Computed values

compound, case, functional, result
"InP(100)-(2×2), ending in P dimers with one H each", "recoil ejection of H from the surface, 3.532 eV primary knock-on atom H in the topmost position, 1 H–P bond to the slab, directed along the normal toward vacuum, 1.39 nm² cell, 0 K, one simulation", r²SCAN molecular dynamics, vertical rise Δz of H at 2.22 fs 0.53 angstrom; vertical rise Δz of H at 5.36 fs 1.05 angstrom; vertical rise Δz of H at 10.44 fs 1.55 angstrom; vertical rise Δz of H at 18.03 fs 2.06 angstrom
"initially bare Mo(110), then modified (added H: 10.7 per nm²)", "recoil ejection of H from the surface, kick along the outward normal to the H atom, which has 3 H-Mo bonds to the surface and is outermost, 0.84 nm² cell at 0 K, one trajectory after a recoil of 3.305 eV", r²SCAN molecular dynamics, vertical rise Δz of H at 2.2 fs 0.54 angstrom; vertical rise Δz of H at 4.75 fs 1.07 angstrom; vertical rise Δz of H at 7.53 fs 1.50 angstrom; vertical rise Δz of H at 12.43 fs 2.01 angstrom; vertical rise Δz of H at 19.59 fs 2.51 angstrom